## In4GaP4Sb (Imm2), (100) surface, 6.3 Å film
HSE12s+SOC results
remark: doubtful: it includes the strain energy of another functional's geometry
surface energy: 0.7 J/m²

## TaWN2 (Cmc21), (110) surface, 12.2 Å film
DFT-LDA results
remark: doubtful: it includes the strain energy of another functional's geometry
surface energy: 2.9 J/m²

## ZrCuSn (Pnma, No. 62), (010) slab, slab thickness = 4.3 Å
MACE-MPA-0 (machine-learned potential) results
surface energy: 1.2 J/m²

## Ga3AlAs3Sb (R3m, No. 160), (11-20) slab, slab thickness = 6.1 Å
HSE06 hybrid DFT results
surface energy: 0.7 J/m²

## WIr2Al8 (Immm, No. 71), (001) slab, slab thickness = 16.5 Å
r2SCAN meta-GGA results
surface energy: 2.0 J/m²

## TiHf2NbO8 (Cmmm, No. 65), (010) slab, slab thickness = 10.2 Å
DFT (PBEsol) results
surface energy: 0.9 J/m²

## Rh3CuGa4 (I4/mmm), (100) surface, 10.1 Å film
vdW-DF3-opt2 results
remark: doubtful: it includes the strain energy of another functional's geometry
surface energy: 1.4 J/m²

## MnCoPt2Ni2 (P2/m, No. 10), (001) slab, slab thickness = 19.0 Å
DFT-LDA results
remark: doubtful: it includes the strain energy of another functional's geometry
surface energy: 1.8 J/m²

## Co3NiSiGe (Pmn2_1, No. 31), (100) slab, slab thickness = 7.4 Å
r2SCAN meta-GGA results
remark: doubtful
surface energy: 2.0 J/m²

## Ca2Pd2Bi (P4/mbm, No. 127), (100) slab, slab thickness = 7.8 Å
HSE06 hybrid DFT results
remark: doubtful: it includes the strain energy of another functional's geometry
surface energy: 0.8 J/m²

## Pd2TeSe6 (P-31m, No. 162), (0001) slab, slab thickness = 19.4 Å
DFT (PBEsol) results
surface energy: 0.3 J/m²

## Na2Fe2OSe2 (I4/mmm, No. 139), (100) slab, slab thickness = 6.0 Å
HSE12s results
remark: doubtful: it includes the strain energy of another functional's geometry
surface energy: 0.9 J/m²